Computed values

formula; symmetry; case; method; computed E_gap [eV]; observed
monoclinic AlMn2Sb; P21; +1% uniaxial strain along [001]; PBEsol; 0.00; -
cubic Ir2Sr; Fd-3m; -; WC; 0.00; band gap 0 eV (Laves, a metal, no gap)
tetragonal AgNaSe; P4/nmm; -; LDA (VWN); 0.00; -
monoclinic SnGeSiS6; Cc; -3% biaxial strain in the (001) plane; r²SCAN; 2.07; -
trigonal TlAgSe2; P3m1; -; WC; 0.00; TlAgSe2 (phase not stated): band gap 0.7 eV
monoclinic NiCoGeSi; P21/m; -4.5% biaxial strain in the (001) plane, other dimensions held; PBEsol; 0.00; -
monoclinic Al3InSc2N6; Cm; -1.5% biaxial strain in the (001) plane; TPSS; 1.82; -
rhombohedral InScO3; R32; +2% biaxial strain in the (0001) plane; PBE; 2.34; -
rhombohedral AlInO3; R3c; -; PBEsol; 2.21; -
monoclinic BiNaO2; C2/c; -; PBE+D4; 0.87; -
1T-SnSe2; P-3m1; -; rev-vdW-DF2; 0.21; band gap 1.05 eV (approximate value)
trigonal Bi4GeTe7; P-3m1; -; HSE06; 0.91; band gap 0.22 eV (0 K)